We ran DFT-HSE06 on Ta2V3Si in P63/mmc (r2SCAN structure) and found that its mean Fermi velocity is 3.41 ×10⁵ m/s.
When wurtzite Al$_{0.75}$Sc$_{0.25}$N alloyed with Y at 12.5% of the cation sites (stress-free, Al$_{30}$Sc$_{12}$Y$_6$N$_{48}$ SQS supercell, one configuration, monodomain) is calculated with r2SCAN+rVV10, the clamped-ion piezoelectric constant e33 is -0.50 C/m², the internal-strain part of the piezoelectric constant e33 is 3.07 C/m² and the clamped-ion elastic constant C33 is 351 GPa.